Computed values

Crystal & Symmetry & Functional & Heat of formation [eV atom⁻¹] \\
\hline
BeB2ON2 & Cmc21 & r²SCAN & -1.72 \\
ScCuAl$_{4}$ & P4/mmm, no. 123 & r²SCAN & -0.39 \\
Ca$_{2}$SmTaO$_{6}$ & P2$_{1}$, no. 4 & r²SCAN & -3.45 \\
CsNiO$_{2}$ & P1, no. 1 & r²SCAN+U & -1.18 \\